DFT results

At the r2SCAN meta-GGA level, SnPtPdBa in R3m (remark: metallic, and in good metals electrons carry most of the heat) shows a bulk over shear modulus of 2.58, a longitudinal sound speed of 3.33 km/s, a transverse sound speed of 1.69 km/s, a mean sound speed of 1.89 km/s, a Debye temperature of 190 K and a minimum lattice thermal conductivity of 0.43 W/(m K).

According to r2SCAN meta-GGA, Ag5PO4Se in P4/nmm has a bulk over shear modulus of 3.20, a longitudinal sound speed of 3.79 km/s, a transverse sound speed of 1.78 km/s, a mean sound speed of 2.01 km/s, a Debye temperature of 239 K and a minimum lattice thermal conductivity of 0.65 W/(m K).

According to r2SCAN meta-GGA, V4Cr3Ga in P4/mmm (remark: metallic, and in good metals electrons carry most of the heat) has a bulk over shear modulus of 1.37, a longitudinal sound speed of 5.30 km/s, a transverse sound speed of 3.23 km/s, a mean sound speed of 3.57 km/s, a Debye temperature of 452 K and a minimum lattice thermal conductivity of 1.2 W/(m K).

At the r2SCAN meta-GGA level, Ni2Sr3Ge4 in C2/m (remark: metallic, and in good metals electrons carry most of the heat) shows a bulk over shear modulus of 1.65, a longitudinal sound speed of 4.62 km/s, a transverse sound speed of 2.67 km/s, a mean sound speed of 2.97 km/s, a Debye temperature of 310 K and a minimum lattice thermal conductivity of 0.68 W/(m K).

At the r2SCAN meta-GGA level, Co3HfSc2 in P4/mmm (remark: metallic, and in good metals electrons carry most of the heat) shows a bulk over shear modulus of 1.59, a longitudinal sound speed of 5.25 km/s, a transverse sound speed of 3.07 km/s, a mean sound speed of 3.40 km/s, a Debye temperature of 405 K and a minimum lattice thermal conductivity of 1.0 W/(m K).

At the r2SCAN meta-GGA level, FeCu2GeS4 in Pmn21 shows a bulk over shear modulus of 2.42, a longitudinal sound speed of 5.40 km/s, a transverse sound speed of 2.79 km/s, a mean sound speed of 3.12 km/s, a Debye temperature of 351 K and a minimum lattice thermal conductivity of 0.87 W/(m K).

At the r2SCAN meta-GGA level, Ga4Rh4La3 in I-43m (remark: metallic, and in good metals electrons carry most of the heat) shows a bulk over shear modulus of 3.31, a longitudinal sound speed of 4.43 km/s, a transverse sound speed of 2.06 km/s, a mean sound speed of 2.32 km/s, a Debye temperature of 251 K and a minimum lattice thermal conductivity of 0.63 W/(m K).

At the r2SCAN+rVV10 level, UAgCl6 in C2/m shows a bulk over shear modulus of 2.17, a longitudinal sound speed of 2.61 km/s, a transverse sound speed of 1.40 km/s, a mean sound speed of 1.56 km/s, a Debye temperature of 155 K and a minimum lattice thermal conductivity of 0.33 W/(m K).

According to r2SCAN meta-GGA, Ga2Ir2Ba in Fddd (remark: metallic, and in good metals electrons carry most of the heat) has a bulk over shear modulus of 2.67, a longitudinal sound speed of 3.72 km/s, a transverse sound speed of 1.86 km/s, a mean sound speed of 2.08 km/s, a Debye temperature of 223 K and a minimum lattice thermal conductivity of 0.53 W/(m K).

According to r2SCAN meta-GGA, CrNb2Si6 in C222 (remark: metallic, and in good metals electrons carry most of the heat) has a bulk over shear modulus of 1.15, a longitudinal sound speed of 8.22 km/s, a transverse sound speed of 5.21 km/s, a mean sound speed of 5.73 km/s, a Debye temperature of 712 K and a minimum lattice thermal conductivity of 1.8 W/(m K).

At the r2SCAN meta-GGA level, Tl2Sn2Si2O7 in P-3m1 shows a bulk over shear modulus of 2.07, a longitudinal sound speed of 3.64 km/s, a transverse sound speed of 1.98 km/s, a mean sound speed of 2.20 km/s, a Debye temperature of 257 K and a minimum lattice thermal conductivity of 0.65 W/(m K).

At the r2SCAN meta-GGA level, WN2 in Fd-3m shows a bulk over shear modulus of 4.65, a longitudinal sound speed of 6.07 km/s, a transverse sound speed of 2.48 km/s, a mean sound speed of 2.81 km/s, a Debye temperature of 284 K and a minimum lattice thermal conductivity of 0.71 W/(m K).

According to r2SCAN meta-GGA, Rh2CrTi3 in Cmmm (remark: metallic, and in good metals electrons carry most of the heat) has a bulk over shear modulus of 2.36, a longitudinal sound speed of 6.35 km/s, a transverse sound speed of 3.31 km/s, a mean sound speed of 3.70 km/s, a Debye temperature of 454 K and a minimum lattice thermal conductivity of 1.2 W/(m K).

At the r2SCAN meta-GGA level, Ni2Ca3P3 in Cmcm (remark: metallic, and in good metals electrons carry most of the heat) shows a bulk over shear modulus of 1.51, a longitudinal sound speed of 6.35 km/s, a transverse sound speed of 3.76 km/s, a mean sound speed of 4.17 km/s, a Debye temperature of 469 K and a minimum lattice thermal conductivity of 1.1 W/(m K).

At the r2SCAN meta-GGA level, SnRh3Hf2 in P-3m1 (remark: metallic, and in good metals electrons carry most of the heat) shows a bulk over shear modulus of 6.59, a longitudinal sound speed of 4.13 km/s, a transverse sound speed of 1.47 km/s, a mean sound speed of 1.67 km/s, a Debye temperature of 192 K and a minimum lattice thermal conductivity of 0.59 W/(m K).

At the r2SCAN+rVV10 level, C22H24N4O4Zn in P-1 shows a bulk over shear modulus of 2.41, a longitudinal sound speed of 3.78 km/s, a transverse sound speed of 1.95 km/s, a mean sound speed of 2.19 km/s, a Debye temperature of 310 K and a minimum lattice thermal conductivity of 0.97 W/(m K).

At the r2SCAN+rVV10 level, Pd2Ba6Ge in Fmmm (remark: metallic, and in good metals electrons carry most of the heat) shows a bulk over shear modulus of 2.04, a longitudinal sound speed of 2.40 km/s, a transverse sound speed of 1.31 km/s, a mean sound speed of 1.46 km/s, a Debye temperature of 126 K and a minimum lattice thermal conductivity of 0.24 W/(m K).

According to r2SCAN+U, MnFeTiP3O12 in R3c has a bulk over shear modulus of 2.33, a longitudinal sound speed of 8.21 km/s, a transverse sound speed of 4.29 km/s, a mean sound speed of 4.80 km/s, a Debye temperature of 618 K and a minimum lattice thermal conductivity of 1.7 W/(m K).

At the r2SCAN+rVV10 level, C3H9Al3NO14P3 in Cc shows a bulk over shear modulus of 1.45, a longitudinal sound speed of 6.01 km/s, a transverse sound speed of 3.60 km/s, a mean sound speed of 3.98 km/s, a Debye temperature of 544 K and a minimum lattice thermal conductivity of 1.5 W/(m K).

According to r2SCAN meta-GGA, Pd9La2Sr in R-3m (remark: metallic, and in good metals electrons carry most of the heat) has a bulk over shear modulus of 3.60, a longitudinal sound speed of 4.10 km/s, a transverse sound speed of 1.85 km/s, a mean sound speed of 2.08 km/s, a Debye temperature of 231 K and a minimum lattice thermal conductivity of 0.60 W/(m K).

At the r2SCAN+U level, h-Fe3O4 in Cmcm shows a bulk over shear modulus of 2.47, a longitudinal sound speed of 7.38 km/s, a transverse sound speed of 3.79 km/s, a mean sound speed of 4.24 km/s, a Debye temperature of 589 K and a minimum lattice thermal conductivity of 1.8 W/(m K). As measured, Fe3O4 (magnetite, Fd-3m) has a longitudinal speed of sound of 7.4 km/s. As measured, Fe3O4 (magnetite, inverse spinel, Fd-3m) has a transverse speed of sound of 3407 m/s (single crystal, isotropic average from single-crystal constants, GHz ultrasonic interferometry). As measured, Fe3O4 (phase not stated) has a Debye temperature of 571 K (140 K, calorimetric, above Verwey transition, heat capacity).

At the r2SCAN meta-GGA level, Zn5MgSc6 in Immm (remark: metallic, and in good metals electrons carry most of the heat) shows a bulk over shear modulus of 1.62, a longitudinal sound speed of 5.53 km/s, a transverse sound speed of 3.22 km/s, a mean sound speed of 3.57 km/s, a Debye temperature of 398 K and a minimum lattice thermal conductivity of 0.93 W/(m K).

According to r2SCAN meta-GGA, ZnHfSc in I4mm (remark: metallic, and in good metals electrons carry most of the heat) has a bulk over shear modulus of 1.80, a longitudinal sound speed of 4.44 km/s, a transverse sound speed of 2.51 km/s, a mean sound speed of 2.79 km/s, a Debye temperature of 306 K and a minimum lattice thermal conductivity of 0.72 W/(m K).

According to r2SCAN meta-GGA, PtNi8Co2 in C2/m (remark: metallic, and in good metals electrons carry most of the heat) has a bulk over shear modulus of 2.22, a longitudinal sound speed of 5.79 km/s, a transverse sound speed of 3.07 km/s, a mean sound speed of 3.43 km/s, a Debye temperature of 459 K and a minimum lattice thermal conductivity of 1.3 W/(m K).